Simulation summary

| formula | symmetry | case | functional | remark | result |
|---|---|---|---|---|---|
| In-Ga-Zn oxide (amorphous, 3:1:1 metal atomic ratio) | - | O atom (bonded to 1 In and 2 Ga; 2.23 Å from the defect) at an O vacancy (charge +2; the missing O was bonded to 3 In and 1 Ga; nearest metals Ga at 2.1 Å, In at 2.5 Å, In at 2.5 Å, In at 2.7 Å and In at 3.3 Å) | LAK on r²SCAN geometries | such values missed their lab check; a learned potential made the glass | quadrupole coupling C_Q of ¹⁷O 5.74 MHz |
| AlRu | Pm-3m, No. 221 | freestanding [110]-oriented nanowire, 0.49 nm in diameter,, 6 atoms per repeat, as Al3Ru3 | r2SCAN meta-GGA | partly reconstructed from the ideal cut; magnetic here, unlike the bulk, perhaps spuriously; functionals differ widely on its moments; its moments gain little, and may vanish with more k-points | density of states at the Fermi level 0.342 states/(eV atom) |
| organosilicate glass (SiCOH) with one methyl group to each Si (modelled as Si22C22O33H66) | - | reaction Si-CH3 + HF → Si-F + CH4 of one molecule with one Si-CH3 bond, at one 1.86 Å bond picked for a low transition state, with the attacked Si bonded to 2 O and 2 C, and the leaving C to 3 H and 1 Si at angles of 110°, 111° and 112° to the bond, at the transition state | r²SCAN+rVV10 | the glass is a bond-switching model | Bader charge of the attacked Si 3.07 e; Bader charge of the leaving C -0.67 e; Bader charge of the molecule's F -0.79 e; Bader charge of the transferred H 0.43 e |
| an O vacancy in amorphous In-Ga oxide (In:Ga = 1:1) | - | 180-atom sample no. 8, Fermi level at the conduction band minimum, against ½O2 | HISS | a learned potential made the glass; not checked against measurements; corrected for the glass's own relaxation | formation energy at the most stable site (charge +2) 2.76 eV |
| 4H-SiC (P63mc) with As on 1.56% of the C sites (7.6×10²⁰ cm⁻³) | - | periodic array of neutral dopants, site beside 4 Si (hexagonal), at the undoped r2SCAN lattice, site symmetry 3m, no spin-orbit coupling | r2SCAN meta-GGA | the same calculation in HSE06 missed its lab check; another form is close in energy, and other methods may prefer it | optical effective mass along c (undoped host with as many electrons in rigid bands) 0.556 m_e; optical effective mass perpendicular to c (undoped host with as many electrons in rigid bands) 0.375 m_e |
| fully OH-covered 4H-SiC(0001) with one OH on each top Si site | - | reaction O-H* + MoO2Cl2 → O-MoOCl2(OH)*, 0.98 nm² cell | rev-vdW-DF2//r²SCAN+rVV10 | r2SCAN+rVV10 missed its lab check on barriers; a higher saddle may lie on the way; a lower path may exist; an unconfirmed saddle; on the hexagonally stacked one of this polytype's two terraces | activation barrier (from the adsorbed state) 1.54 eV; transition-state energy (relative to the separated reactants) 1.21 eV |
| adsorbed SiOH on Ru(10-15) | - | - | RPBE//rev-vdW-DF2 | the same calculation in rev-vdW-DF2 missed its lab check | formation energy (against H2O(g), SiH4(g) and H2(g)) -2.68 eV |
| isolated Al⁰–Cr⁰ atom pair | - | lowest electronic state found, relative to the separate atoms | scalar-relativistic CCSD(T) | not checked against measurements | interaction energy (0.45 Å apart) 892.8 eV; interaction energy (0.5 Å apart) 659.1 eV; interaction energy (0.6 Å apart) 388.7 eV; interaction energy (0.7 Å apart) 248.1 eV; interaction energy (0.8 Å apart) 162.5 eV; interaction energy (1 Å apart) 64.84 eV |
| bixbyite In2O3 | Ia-3 | Co on In's site, charge 0, spin 2, on the In site with 6 O at a mean 2.18 Å, about S6 symmetry, nucleus: In with 6 O at 2.13 to 2.24 Å, 3.81 Å from the atom with the most spin, mean of 6 alike | HSE06 hybrid DFT | the isotropic part lacks core polarization | principal ¹¹⁵In hyperfine value (smallest in size) -0.48 MHz; principal ¹¹⁵In hyperfine value (middle in size) -2.38 MHz; principal ¹¹⁵In hyperfine value (largest in size) -2.65 MHz |
| an isolated pair of neutral Pd and Ir atoms | - | lowest electronic state found, spin-unrestricted | scalar-relativistic r²SCAN | - | net number of unpaired spins (1.5 Å apart) 3; net number of unpaired spins (1.6 Å apart) 3; net number of unpaired spins (1.8 Å apart) 3; net number of unpaired spins (2 Å apart) 3; net number of unpaired spins (2.2 Å apart) 3 |
| the gas-phase reaction Sc(MeCp)3 → Sc(MeCp)2 + MeCp | - | - | a collision-limit estimate on CCSD(T)//PBE0-D3(BJ) with Lindemann falloff | not checked against measurements | log10 of an upper bound on the rate constant in s⁻¹ (300 °C, in 100 Pa of N2) -7.7 |
| tetragonal (P42/nmc) ZrO2 doped with 6.25 at.% Ce (cation basis) | - | clamped to the polar phase's (111) plane at 0% biaxial strain, in its own lowest orientation, one quasi-random Zr30Ce2O64 cell | DFT (PBEsol) | not checked against measurements | shortest edge of the pseudocubic cell 5.090 Å; middle edge of the pseudocubic cell 5.095 Å; longest edge of the pseudocubic cell 5.207 Å |